Computed values

α-alumina (R-3c), Os_Al, charge +1, spin 1, about C1 symmetry, nucleus: Al with 6 O at 1.83 to 2.00 Å, 2.87 Å from the atom with the most spin by r²SCAN on HSE06 geometries (remark: not fully relaxed) → quadrupole coupling constant CQ(²⁷Al) -2.59 MHz, Voronoi spin population of the atom 0.004 electrons
wurtzite aluminum nitride, Ag_Al, charge +1, spin 3/2, about C3v symmetry, nucleus: Al with 4 N at 1.87 to 1.89 Å, 3.17 Å from the atom with the most spin, mean of 6 alike by r²SCAN on HSE06 geometries → quadrupole coupling constant CQ(²⁷Al) -2.84 MHz, Voronoi spin population of the atom 0.003 electrons
HfZrO4 (Pc), Al on Zr's site next to La on Hf's site, polar orthorhombic phase, Hf and Zr in alternate (001) planes, charge -1, spin 1/2, about C1 symmetry, nucleus: Al with 5 O at 1.84 to 1.99 Å, part of the defect, 1.88 Å from the atom with the most spin by HSE06 (remark: this charge is never the stable one) → quadrupole coupling constant CQ(²⁷Al) 3.78 MHz, electric field gradient asymmetry parameter 0.66, Voronoi spin population of the atom -0.005 electrons, Ns↑ − Ns↓ in the atom's PAW sphere -0.001 electrons, p-orbital spin population in the atom's PAW sphere -0.002 electrons, atomic d spin population ρd (PAW sphere) -0.001 electrons
monoclinic HfO2 (P21/c), Al on Hf's site next to Al on Hf's site, charge -1, spin 1/2, about C1 symmetry, nucleus: Al with 4 O at 1.84 to 1.88 Å, part of the defect, 2.62 Å from the atom with the most spin by HSE06 (remark: this charge is never the stable one) → quadrupole coupling constant CQ(²⁷Al) 10.0 MHz, electric field gradient asymmetry parameter 0.23, Voronoi spin population of the atom -0.007 electrons, Ns↑ − Ns↓ in the atom's PAW sphere -0.002 electrons, p-orbital spin population in the atom's PAW sphere -0.003 electrons, atomic d spin population ρd (PAW sphere) -0.001 electrons
α-quartz germanium dioxide, Al_Ge-H_i associate, charge +1, spin 1/2, about C1 symmetry, nucleus: Al with 4 O at 1.69 to 1.82 Å, part of the defect, 1.82 Å from the atom with the most spin by PBEsol on HSE06 geometries (remark: HSE06, which gave the structure, may spread the hole too far) → quadrupole coupling constant CQ(²⁷Al) -13.8 MHz, Voronoi spin population of the atom -0.010 electrons